Computed values

ordered K₂PtTe₀.₅Se₁.₅ (Cm) | PBEsol | energy of mixing from K2PtTe2 and K2PtSe2 in the Immm structure 10.29 meV/atom
K₂PtTeSe (C2/m) | PBE0 (remark: doubtful: it includes the strain energy of another functional's geometry) | energy of mixing from K2PtTe2 and K2PtSe2 in the Immm structure 16.30 meV/atom